Computed values

* Mn3FeNi2 in P4/mmm, -1.5% biaxial strain in the (110) plane: vdW-DF-cx (remark: doubtful: the cells may be in different spin or electronic states, so their differences needn't come from the stated change) density of states within about 0.2 eV of the Fermi level 0.901 states/eV per atom, spin polarisation near the Fermi level 18.28 %, largest spin moment on one atom 3.350 μB
* orthorhombic Ta3W5 in Pmm2: BLYP density of states within about 0.2 eV of the Fermi level 0.810 states/eV per atom
* hexagonal Li2Ca2SbBi in P-6m2: SevenNet-l3i5 (machine-learned potential) volume 25.6 Å³/atom
* rutile GeO2 in P42/mnm, +1% uniaxial strain along [110]: r²SCAN energy relative to the unstrained cell 1.278 meV/atom, uniaxial stress, positive in tension 4.361 GPa
* monoclinic In4BAs2PSb2 in Cm, -2.4% biaxial strain in (001), no Poisson relaxation: HSE12s+SOC calculated band gap 0.51 eV
* hexagonal Sc2N in P63mc: HSE12 volume 15.9 Å³/atom
* cubic HfTi3Rh4As4 in P-43m: SOGGA11 (remark: doubtful) mean electronic relative permittivity 17.94, long-wavelength refractive index (mean over directions) 4.236
* SnPb4Se2Te3 in R3m: TASK calculated smallest direct gap 0.966 eV